Simulation summary

PBEsol on HSE06 geometries gives a H–Zr defect pair (H_i–Zr_Al) in corundum (aluminium oxide) (charge -2, spin 1, about C3 symmetry, nucleus: Zr with 1 H at 1.78 Å and 6 O at 2.15 to 2.26 Å, part of the defect and with the most spin) (remark: hardly checked against measurements for such a metal; not a gapped ground state in this method; much of the isotropic part may be the PAW potential's error; the isotropic part is numerically unsure by about 3 MHz; the orbital term is left out, and may be large; the isotropic part lacks core polarization) an a_iso(⁹¹Zr) of 87.3 MHz. r2SCAN+rVV10//rev-vdW-DF2 predicts that N2H4 on EtCp-precovered Ir(111) (1.9 EtCp/nm²) (1.61 nm² of surface per periodic cell) (remark: the same calculation in rev-vdW-DF2 missed its lab check on clean surfaces) has an adsorption energy, with more negative values meaning stronger binding of -1.49 eV. DFT-PBEsol gives a monolayer of ZrOF2 isostructural with NbOI2 (PE phase, fully optimized cell) (remark: not checked against measurements; it has no polar well) a total energy minus that of the polar form of 0.0 meV per 8-atom cell. harmonic transition-state theory on rev-vdW-DF2 predicts that the reaction Ru(PhEt)(chd)* + O* → Ru(cyclo[CH2CHCHCHCHCH])(PhEt)* + OH* on Ru(10-15) precovered with 5.9 O per nm² (1.69 nm² cell, PhEt: ethylbenzene, chd: 1,3-cyclohexadiene) (remark: this method missed its lab check on clean surfaces' barriers; a bond is so stretched that an adsorbate may be little more than its pieces; the layer rearranges into a higher form than its reference, and a lower one may exist; the barrier may be far too high, as the path may not begin at the reactant's lowest pose; the search may have missed a lower arrangement of the layer; a lower path, on which other bonds change too, may exist; only an estimate, as no saddle converged; may be too fast, as any rise to the separated fragments isn't counted) has a log10 k_fwd (s⁻¹ per site, unit coverages) at 200 °C of 1.2, a log10 k_fwd (s⁻¹ per site, unit coverages) at 300 °C of 3.4 and a log10 k_fwd (s⁻¹ per site, unit coverages) at 400 °C of 5.0. LAK on r2SCAN geometries gives an O atom (bonded to 3 In; 3.17 Å from the defect) at an O vacancy (charge 0; the missing O was bonded to 1 In and 2 Zn; nearest metals In at 1.2 Å, Zn at 1.8 Å, Zn at 1.8 Å, In at 3.4 Å and Zn at 3.5 Å) in amorphous In-Zn-O with In:Zn = 1:1 (remark: such values missed their lab check; a learned potential made the glass) a ¹⁷O C_Q of 5.02 MHz. LAK on r2SCAN geometries predicts that an O atom (bonded to 1 Ga and 3 Zn; 3.34 Å from the defect) (the higher in coupling of 2 such) at interstitial H (charge -1; as a hydroxyl; nearest metals Zn at 2.4 Å, Ga at 2.4 Å, Zn at 2.4 Å, Zn at 2.6 Å and Ga at 3.2 Å) in amorphous Ga-Zn-O with Ga:Zn = 1:1 (remark: such values missed their lab check; a learned potential made the glass; metals trap two of the electrons; includes a lasting rearrangement of the glass; the sign means little, as η is near 1) has a ¹⁷O C_Q of -1.87 MHz. ωB97M-V/SMD//B3LYP-D4 predicts that the fourth transition state in the aqueous cleavage of the Ge-N bond of GeF3-NHGe(OH)3 (a cluster model of the oxidised surface of a nitride of Ge) by F⁻ (3 further explicit waters, etchant at 1 mol/L, associative path; at this point: Ge-N breaks) has an IAO partial charge of the central Ge of 1.89 e and an intrinsic atomic orbital (IAO) charge of the departing nitrogen of -0.98 e. r2SCAN ΔSCF on r2SCAN+rVV10 geometries gives an O atom (bonded to N of the surface) of reacted O3 (split into O (on N) and O2 (on Si)) on amorphous Si3N4 with 4.3 F and 4.3 NH per nm² (coverage 0.86 per nm²) (remark: not checked against measurements; one small patch, and a learned potential made the glass; the surface is metastable, as it has a lower form; other products may be lower) an O 1s initial-state shift vs O bound to O in gaseous O3 of -1.59 eV. DFT (r2SCAN) predicts that Zn-site-doped InGaZnO4 (R3m, Sc/(Sc + Zn) = 6.25 at.%, N_Sc = 7.7×10²⁰ cm⁻³) (crystalline, Ga and Zn in distinct layers, ordered neutral dopants, lattice constants fixed at pristine r2SCAN values, SOC neglected) (remark: the same calculation in HSE06 missed its lab check) has a calculated change in Eg on adding as many electrons to the undoped host in jellium of -0.001 eV, a blue shift of the absorption edge of the undoped host at the same electron concentration in jellium of 1.007 eV, a m*e,opt of the undoped host at matched carrier density with jellium compensation of 0.390 mₑ and a Drude plasma frequency of the pristine host with the same electron concentration and a uniform compensating background of 1.65 eV. HSE06 (partly with r2SCAN force constants) + T-matrix and Boltzmann transport predicts that a Cl substitutional on N (Cl_N) in BN (boron nitride) in #216 (charge q = 0, n_def = 1×10²⁰ cm⁻³) (remark: the same calculation in r2SCAN missed its lab check; from a small supercell, whose images affect the defect strongly) has a κph at T = 200 K of 798 W m-1 K-1, a κph at T = 400 K of 296 W m-1 K-1 and a κph at T = 600 K of 235 W m-1 K-1. ωB97M-V//ωB97X-D3(BJ) predicts that the gas-phase protolysis Ti(N(CH3)2)3Cp + HCl → Ti(N(CH3)2)3Cl + CpH (remark: this method missed its lab check on transition metals' reaction enthalpies) has a molar reaction enthalpy ΔrH at T = 298 K of -51.6 kJ mol⁻¹, a ΔG_rxn (100 °C, 1 bar) of -66.7 kJ mol⁻¹, a ΔG_rxn (200 °C, 1 bar) of -70.4 kJ mol⁻¹, a ΔG_rxn (300 °C, 1 bar) of -73.9 kJ mol⁻¹ and a ΔG_rxn (400 °C, 1 bar) of -77.2 kJ mol⁻¹. HISS gives oxygen vacancy near the a-Hf0.5Zr0.5O2/a-SiO2 interface (0.3 Å into the a-Hf0.5Zr0.5O2 from interface 1) (remark: one site in one model; a metastable level in HSE06; a lower structure may be missing; the same calculation in HSE06 missed its lab check) a +2/+1 CTL referenced to the VBM of amorphous Hf0.5Zr0.5O2 of 4.61 eV. hybrid DFT (HSE06) predicts that a Nb–C defect pair (Nb_Hf–C_O) in monoclinic hafnium dioxide in #14 (charge +2, spin 1/2, on the O site with 3 Hf at a mean 2.08 Å, about C1 symmetry, nucleus: O with 3 Hf at 2.05 to 2.11 Å, 2.8 Å from the atom with the most spin) has a principal component of A(¹⁷O) with the smallest absolute value of -4.59 MHz, an intermediate-magnitude principal value of the ¹⁷O hyperfine tensor of -4.63 MHz, a ¹⁷O A-tensor eigenvalue of largest magnitude of -13.4 MHz and a core contribution to the ¹⁷O Fermi contact term of 2.19 MHz. hybrid DFT (HSE06) gives a Co–Sn defect pair (Co_i–Sn_Si) in diamond cubic silicon in #227 (charge +1, spin 1, about C2v symmetry, nucleus: Si with 4 Si at 2.35 to 2.39 Å and 1 Co at 2.40 Å, 2.4 Å from the atom with the most spin, mean of 2 alike) a net spin within the atom's Voronoi cell of 0.034 electrons, a local s-channel spin population (PAW-sphere projection) of 0.002 electrons, a p contribution to the site's PAW-sphere spin magnetisation of 0.020 electrons and a d-orbital spin population in the atom's PAW sphere of -0.003 electrons. r2SCAN+rVV10 gives a single quintuple layer of In2Se2Te in the α-In2Se3 type with Se-In-Se-In-Te atomic sheets from the bottom (AbBaC-stacked polar form on its own relaxed lattice, the reference polar form having its fourfold metal below) (remark: not checked against measurements; rough, as the gap is nearly or fully closed) an energy relative to the polar phase of 8.04 meV per 5-atom cell. hybrid DFT (HSE06) predicts that O vacancy with added N near the amorphous HfO2/amorphous SiO2 interface (model 2) (1.0 Å into the a-HfO2 from interface 1) (remark: one site in one model; this method missed its lab check) has an isotropic N-14 hyperfine coupling constant of the atom with the largest spin density, charge state +4 of 41.4 MHz. hybrid DFT (HSE06) predicts that Ge on Al's site next to a vacancy of Al in wurtzite AlN in P63mc (charge +1, spin 3/2, about Cs symmetry, nucleus: Al with 4 N at 1.87 to 1.89 Å, 1.88 Å from the atom with the most spin, mean of 2 alike) (remark: the isotropic part lacks core polarization) has a ²⁷Al isotropic hyperfine coupling constant of -9.41 MHz and a ²⁷Al anisotropic hyperfine constant b (A∥ = a + 2b) of 0.38 MHz. r2SCAN+rVV10 predicts that a free-standing (001) film of 6 cation layers cut from polar orthorhombic (Pca21) Hf0.5Zr0.5O2 (polar axis c, Hf and Zr in alternate planes, 1×2 cell, with 2 × (OH⁻ added on the positive face and H⁺ added on the negative face), doped with 2 Dy for Hf and 1 O vacancy per 53 Å² cell, dopants in the outermost cation layer at the polarization's positive face) (remark: this method missed its lab check; includes a lasting rearrangement of the host; includes the doped film's leaving its phase with the dopants in the middle; includes a move of the O vacancy to the surface with the dopants in the middle) has a Dy dopant segregation energy referenced to the mid-film position, negative for favorable segregation of -0.072 eV per Dy. transition-state theory on PBEsol with r2SCAN+rVV10's prefactor predicts that a single Sn atom adsorbed at the B step edge (triangular microfacet) of Zn(0001) (remark: the same calculation in r2SCAN+rVV10 missed its lab check on barriers; only a scale, as the barrier is under 3 kT) has an edge-diffusion jump rate per path along the base of the step at 400 °C of 7.1e+10 s⁻¹. RPBE on r2SCAN+rVV10 geometries predicts that a shorted capacitor of wurtzite Al0.67Sc0.33N (0001) between a platinum (111) bottom electrode and a palladium (111) top electrode (8 cation planes thick, ordered alloy with zigzag chains of the rarer cation, fcc Pt and fcc Pd strained to fit the film, abrupt single-domain model, at the bottom electrode) (remark: the same calculation in r2SCAN+rVV10 missed its lab check; includes any change in the interface's bonding) has a change in electron barrier height on polarisation reversal (pointing away from the electrode minus towards it) of -0.31 eV. PBEsol with a finer k-mesh on r2SCAN+rVV10 geometries predicts that a wurtzite Al0.67Sc0.33N(0001) capacitor with short-circuited Mo(110) electrodes (8 cation planes thick, ordered alloy with zigzag chains of the rarer cation, bcc Mo strained to fit the film, abrupt single-domain model, with Sc in place of all the outermost cations at its top interface) (remark: not checked against measurements) has an up-polarity energy with respect to down polarity of 0.27 J m⁻². rev-vdW-DF2 predicts that AlCl3 adsorbed on Al/Sc-terminated Al3Sc(111) precovered with 2.5 (MeCp) per nm² (2.03 nm² of surface per periodic cell) (remark: this method missed its lab check on clean surfaces; the surface itself rearranges; the layer rearranges into a higher form than its reference, and a lower one may exist; an adsorbed state may be short-lived; it may split as it lands; may include a further rebuilding of the surface) has an adsorption energy, with more negative values meaning stronger binding of -1.36 eV. r2SCAN+rVV10//rev-vdW-DF2 predicts that the Ni(CO)4/NiAl(110) adsorption system (Al/Ni-terminated, 5.3 CH3/nm² preadsorbed) (0.94 nm² of surface per periodic cell) (remark: the same calculation in rev-vdW-DF2 missed its lab check on clean surfaces) has an adsorption energy, with more negative values meaning stronger binding of -2.02 eV and an adsorption energy difference from the bare surface (positive if weaker) of 0.10 eV. r2SCAN-D4/SMD//B3LYP-D4 with no outer waters and a literature proton hydration energy gives the single-electron reduction [WOF4(H2O)] → [WOF4(H2O)]⁻ in aqueous solution (remark: the same calculation in ωB97M-V/SMD missed its lab check; the method's mean absolute error on like measurements is 0.26 V) a standard redox potential (vs. SHE) of -0.40 V. r2SCAN on r2SCAN+rVV10 geometries gives the reaction Si-CH3 + HBr → Si-Br + CH4 of one molecule with one Si-CH3 bond in organosilicate glass (SiCOH) with one methyl group to each Si (modelled as Si22C22O33H66) (at one 1.84 Å bond picked as typical, with the attacked Si bonded to 3 O and 1 C, and the leaving C to 3 H and 1 Si at angles of 109°, 112° and 112° to the bond) (remark: the same calculation in r2SCAN+rVV10 missed its lab check on reaction energies; the glass is a bond-switching model) a reaction energy (relative to the gas-phase molecule and pristine glass, by-product in the gas phase, negative if exothermic) of -0.99 eV. DFT (r2SCAN) predicts that an O atom (bonded to 2 Ga and 1 Zn; 2.71 Å from the defect) at an O vacancy (charge 0; the missing O was bonded to 2 Ga and 1 Zn; nearest metals Ga at 0.9 Å, Ga at 2.0 Å, Zn at 2.2 Å, Zn at 2.9 Å and Ga at 3.2 Å) in amorphous In-Ga-Zn oxide (In:Ga:Zn = 2:3:1) (remark: such values missed their lab check; a learned potential made the glass; includes a lasting rearrangement of the glass) has a ¹⁷O C_Q of 4.67 MHz and an EFG asymmetry parameter η of 0.53. LAK on r2SCAN geometries gives an O atom (bonded to 2 In and 2 Ga at 1.84 to 2.32 Å) in amorphous In-Ga-O with In:Ga = 1:2 (non-defective cell, melt-quench realization 3) (remark: such values missed their lab check; a learned potential made the glass) a ¹⁷O C_Q of 1.61 MHz. rev-vdW-DF2 gives the reaction TaI5* → TaI4* + I* on Si-terminated TaSi2(10-12) precovered with 3.9 N(CH3)2 per nm² (1.53 nm² of surface per periodic cell) (remark: this method missed its lab check on clean surfaces' barriers; the surface itself rearranges; the clean surface was searched harder than the layer; it binds differently on the clean surface; the clean surface's value is doubtful) a ΔΔE_TS (covered − clean, each vs. gas phase) of 2.29 eV. HSE06 on r2SCAN geometries gives an O vacancy with one H 2.9 Å away (charge 0; as H on metal; the missing O was bonded to 3 Ga; the metals nearest to the vacant site are Ga at 1.7 Å, Ga at 1.8 Å, Ga at 2.2 Å, Ga at 3.4 Å and Ga at 3.4 Å) in amorphous Ga-Zn-O with Ga:Zn = 5:1 (remark: not checked against measurements; a learned potential made the glass; this form is never the stable one in HSE06) a standard deviation σ of the entire In, Ga and H hyperfine pattern in ESR of 95.7 mT, a standard deviation σ of the entire In, Ga and H hyperfine pattern in ESR after removing the nucleus with the largest contribution of 10.8 mT and an unpaired-spin participation ratio relative to the cell size (about 170 atoms) of 0.032. HSE06 + one-dimensional multiphonon theory gives an Ir substitutional on Sn (Ir_Sn) in tetragonal rutile stannic oxide (μ_tot(q = +1) = 2 μB, μ_tot(q = 0) = 1 μB) (remark: other routes probably dominate; depends on where the coupling is taken; such values missed their lab check badly, and real capture can be far faster) a direct multiphonon hole capture cross-section at 300 K, charge state 0 of 3.1e-22 cm², a direct multiphonon hole capture cross-section at 150 K, charge state 0 of 1.9e-22 cm², a direct multiphonon hole capture cross-section at 450 K, charge state 0 of 7.9e-22 cm², a direct multiphonon hole capture coefficient at 300 K for the defect in charge state 0 of 3.1e-15 cm³/s and a thermal activation energy of σp near 300 K, hole capture by the defect in charge state 0 of 0.04 eV. DFT-PBEsol gives V randomly substituted for Ni in NiSi (nickel monosilicide) in #62 (defect site fraction 12.0/100 overall, 24% on Ni sites, spin-polarized with FM initial guess) (remark: a cell changed shape, which a film might not allow) a density of states at the Fermi level of 0.49 states/(eV atom). HSE06 on r2SCAN geometries gives an O atom (neighbours Zn at 2.03 Å (which has 4 O), In at 2.10 Å (5 O), Zn at 2.17 Å (5 O), In at 2.17 Å (6 O); 3.36 Å from the defect) at an O vacancy (charge 0; the missing O was bonded to 2 In and 2 Zn; nearest metals Zn at 1.4 Å, In at 1.8 Å, Zn at 1.9 Å, In at 2.5 Å and In at 3.5 Å) in amorphous oxide with a metal composition of In:Ga:Zn = 2:1:3 (remark: such values missed their lab check; a learned potential made the glass) a ¹⁷O C_Q of 2.10 MHz and an EFG asymmetry parameter η of 0.57.